Calculated properties

## gaseous CH3Br⁻, doublet, in loosely held pieces, anion of: bromomethane
ωB97X-D3(BJ) results
net Hirshfeld charge on the C atom: -0.17 e
charge on each hydrogen atom by Hirshfeld partitioning: 0.02 e
net Hirshfeld charge on the Br atom: -0.90 e
Hirshfeld spin population on the C atom: 0.84
Hirshfeld spin population on each H atom: 0.06
Hirshfeld spin population on the Br atom: 0.00

## Ta3B2 (P4/mbm), (110) top surface, current along [001], single crystal with fully diffuse surfaces
r2SCAN + a Boltzmann size-effect model results
remark: not checked against measurements; its bulk resistivity comes from a calculation that missed its lab check
resistivity at 295 K for a film thickness of 5 nm: 16.6 micro-ohm cm
resistivity at 295 K for a film thickness of 10 nm: 11.9 micro-ohm cm
resistivity at 295 K for a film thickness of 20 nm: 9.28 micro-ohm cm

## aqueous oxidation of the Si-H bond of Si(NH2)3-H (a cluster model of hydrogen-rich nitride or polysilazane) by peracetic acid, 1 M etchant, +3 explicit H2O, multi-step oxidation
r2SCAN-D4/SMD//B3LYP-D4 results
remark: this method missed its lab check; the change with temperature is unreliable; probably overstates the barrier, as another protonated group would leave first
log10 of the Eyring rate constant per bond (s⁻¹) at 80 °C and 1 M etchant: 9.0

## interstitial vanadium inside the layer in free-standing monolayer 2H-MoSe2
DFT-HSE06 results
remark: a charge is only barely stable; such values missed their lab check
acceptor ionization energy (0/1-): 1.92 eV
E_CBM - E(0/1-): 0.05 eV
absolute (0/-1) transition level (vacuum level = 0): -3.80 eV

## In-Ga-Zn oxide (amorphous, 4:2:3 metal atomic ratio), In atom (with a share of the trapped electrons; neighbours O at 2.18, 2.19, 2.20 and 2.30 Å; nearest metal In at 3.03 Å; 1.41 Å from the defect) at an O vacancy holding one H (charge -1; as H on metal; the missing O was bonded to 1 In, 1 Ga and 2 Zn; nearest metals In at 1.4 Å, In at 2.1 Å, In at 2.1 Å, Zn at 3.0 Å and Ga at 3.4 Å)
DFT-r2SCAN results
remark: not checked against measurements; a learned potential made the glass; metals trap two of the electrons, and in HSE06 such forms are almost never as stable as charge +1; without the cell's charged background, about 0.2 eV higher per unit of positive charge; with the core hole its sign may differ
In 1s binding energy shift in the initial-state approximation, relative to the In mean in the pristine film: 0.22 eV
In 1s binding energy shift in the initial-state approximation, relative to the same atom without the defect: 0.41 eV

## amorphous oxide of In and Ga in the atomic ratio 3:1, O atom (bonded to 4 In; 3.76 Å from the defect) at interstitial H (charge -1; as H on metal; nearest metals In at 1.7 Å, Ga at 2.3 Å, In at 3.0 Å, Ga at 3.2 Å and Ga at 3.2 Å)
DFT-r2SCAN results
remark: such values missed their lab check; a learned potential made the glass; the structure isn't a minimum in HSE06; usually not the lowest form at this charge; includes a lasting rearrangement of the glass
¹⁷O quadrupole coupling C_Q (eQV_zz/h): -1.52 MHz
ηQ: 0.75

## [Sn(NH2OH)(OH)4(H2O)]⁰(aq), distorted octahedral, singlet, ligand bound by 1 amine N, protonated at O on N; ligand, in any protonation state: hydroxylamine
ωB97M-V/SMD//B3LYP-D4 with no outer waters results
Wiberg index of the tin–amine nitrogen bond: 0.34
lowest Wiberg index between tin and a hydroxo ligand: 0.55
largest Sn–O(hydroxo) Wiberg bond index: 0.60
Wiberg bond index (WBI) of the Sn–water bond: 0.24

## Mo(PhEt)2 adsorbed on Mo(110) precovered with 9.1 O per nm², 1.75 nm² cell, PhEt: ethylbenzene
r2SCAN+rVV10//rev-vdW-DF2 results
remark: the same calculation in rev-vdW-DF2 missed its lab check on clean surfaces; includes a transfer of charge that depends on the cell, and is probably overstated
chemisorption or physisorption energy (negative if bound): -2.05 eV

## polar orthorhombic (Pca21) ZrO2 with Ga on 3.12% of the cation sites and F on 1.56% of the anion sites, stress-free, Zr31GaO63F SQS supercell, one configuration
DFT-PBEsol results
remark: not checked against measurements
average high-frequency dielectric constant ε∞: 5.46

## aqueous half-reaction [Fe(NH3)4(H2O)2]³⁺ + e⁻ ⇌ [Fe(NH3)4(H2O)2]²⁺
ωB97M-V/SMD//B3LYP-D4 with 12 explicit outer waters results
remark: the method's mean absolute error on like measurements is 0.19 V; a species may have a lower form
standard half-cell reduction potential versus SHE: 1.01 V

## gas-phase dissociative electron attachment e⁻ + InEtCl2 → InCl2⁻ + C2H5
PBE0-D3(BJ)//ωB97X-D3(BJ) results
remark: not checked against measurements
thermochemical threshold Eth(0 K): -0.85 eV

## amorphous In-Zn oxide (In:Zn = 1:3), O atom (bonded to 2 In and 2 Zn; 3.03 Å from the defect) at an O vacancy holding one H (charge +1; as H on metal; the missing O was bonded to 1 In and 3 Zn; nearest metals Zn at 2.0 Å, Zn at 2.0 Å, In at 2.4 Å, Zn at 2.4 Å and Zn at 3.2 Å)
DFT-r2SCAN results
remark: not checked against measurements; a learned potential made the glass; without the cell's charged background, about 0.2 eV higher per unit of positive charge; with the core hole its sign may differ
O 1s binding energy shift in the initial-state approximation, relative to the O mean in the pristine film: 0.25 eV
O 1s binding energy shift in the initial-state approximation, relative to the same atom without the defect: 0.17 eV

## gaseous AlCl2, name: aluminium dichloride
ωB97M-V//ωB97X-D3(BJ) results
Al 3s character of the added electron's orbital in the geometry-optimised anion: 54 %
Cl 3p character of the added electron's orbital in the geometry-optimised anion: 23 %
Al 3p character of the added electron's orbital in the geometry-optimised anion: 18 %
share of the attached electron's orbital in the relaxed anion not accounted for by the isolated atoms' occupied shells: 5 %
RMS radius of the excess-electron orbital in the relaxed anion: 2.0 angstrom

## Si(111), with one H on each top Si atom, etch step (*Si)2SiF2 + F(g) → (*Si)SiF3 + *Si• (F• breaking the Si-Si back bond; once the site has reacted with 1 HF), 1.15 nm² cell
r2SCAN+rVV10 results
remark: the path was followed in a higher electronic state
ZPE(product) − ZPE(separated reactants): 0.06 eV

## ordered Ge0.25Si0.75 (P-4m2), tin dopant on a silicon site, at the 2g position of the ordered alloy, a site surrounded by 2 Si and 2 Ge atoms at 2.38 Å on average
DFT-HSE06 results
remark: this method missed its lab check
single stable charge state of the dopant: 0.00 e

## In-Ga-Zn oxide (amorphous, 2:1:3 metal atomic ratio), O atom (bonded to 4 In; 3.76 Å from the defect) at an O vacancy holding two H (charge 0; as two H on metals; the missing O was bonded to 1 In and 2 Zn; nearest metals Zn at 2.2 Å, In at 2.2 Å, Zn at 2.4 Å, In at 2.9 Å and Zn at 3.2 Å)
LAK on r2SCAN geometries results
remark: such values missed their lab check; a learned potential made the glass
¹⁷O quadrupole coupling C_Q (eQV_zz/h): -1.74 MHz